TiGaSb [#129] / DFT-r2SCAN / site moments (Ti): 0.36 μB
GeOF₂ [#4] / r2SCAN + spin-orbit coupling / valence spin splitting: 5 meV / conduction spin splitting: 0.00 meV
MnPd6Cu2 [C2/m] / DFT-r2SCAN / quadrupole coupling size (Cu): 4.63 MHz / highest NQR line (Cu): 2.36 MHz
Rb₆MgF₈ [#225] / DFT-r2SCAN / mean Bader basin volume (Rb): 25.5 Å³ / mean Bader basin volume (Mg): 4.7 Å³ / mean Bader basin volume (F): 17.0 Å³
CaSb₂F₈ [#12] / r2SCAN+rVV10 / shear modulus: 13.7 GPa / Young's modulus: 36.1 GPa / Poisson ratio: 0.32 / density: 4.24 g/cm³ / hydrostatic bulk modulus: 32.0 GPa / universal anisotropy index: 6.8
SrThS3 [Pnma] / r2SCAN+rVV10 / mean Bader basin volume (Sr): 18.4 Å³ / mean Bader basin volume (Th): 20.5 Å³ / mean Bader basin volume (S): 29.1 Å³
KVCl₃ [#194] / r2SCAN+U+rVV10 / net moment: 0.0 μB per atom
Cs₃RbK₄I₈ [#166] / r2SCAN+rVV10 / electrons per atom (filled shells, I 5p): 5.7 / band centre from the valence band top (filled shells, I 5p): -0.48 eV
Ca₄InSb [#123] / DFT-r2SCAN / shear modulus: 20.8 GPa / Young's modulus: 50.9 GPa / Poisson ratio: 0.23 / density: 3.07 g/cm³ / hydrostatic bulk modulus: 31.0 GPa / universal anisotropy index: 0.14
Zr4IrC2 [Cmcm] / DFT-r2SCAN / calculated band gap with spin-orbit coupling: 0.00 eV
Sr₅AgO₆ [#12] / DFT-r2SCAN / elastic constant (C44): 37.1 GPa / elastic constant (C55): 46.9 GPa / elastic constant (C66): 35.1 GPa / elastic constant (C15): 8.3 GPa / elastic constant (C25): 2.8 GPa / elastic constant (C35): 13.7 GPa
Tl₂AgCuCl₆ [#139] / r2SCAN+U+rVV10 / states at the Fermi level per eV per atom of its element (Tl 6s): 0.00 / states at the Fermi level per eV per atom of its element (Tl 6p): 0.001 / states at the Fermi level per eV per atom of its element (Ag 4d): 0.35 / states at the Fermi level per eV per atom of its element (Cu 3d): 0.19 / states at the Fermi level per eV per atom of its element (Cl 3p): 0.16
LaMg₉Ag₃ [#12] / DFT-r2SCAN / electrons per atom (filled shells, La 5d): 3.2 / band centre from the Fermi level (filled shells, La 5d): -1.16 eV / electrons per atom (filled shells, La 4f): 0.1 / band centre from the Fermi level (filled shells, La 4f): -0.94 eV / electrons per atom (filled shells, Ag 4d): 9.9 / band centre from the Fermi level (filled shells, Ag 4d): -5.19 eV
Cs2ZnTiS4 [Fddd] / r2SCAN + spin-orbit coupling / valence spin splitting: 0.00 meV / valence spin splitting coefficient α: 0.00 eV Å / conduction spin splitting: 0.00 meV / conduction spin splitting coefficient α: 0.00 eV Å
Cs₂ScI₅ [#107] / r2SCAN+rVV10 / mean electron mass: 3.50 electron masses
UReC₂ [#62] / DFT-r2SCAN / bulk modulus: 278 GPa